Simulation summary

optB88-vdW run on potassium lanthanum sulfide (space group R-3m) (remark: doubtful: it includes the strain energy of another functional's geometry) finished: energy of formation = -2.16 eV per atom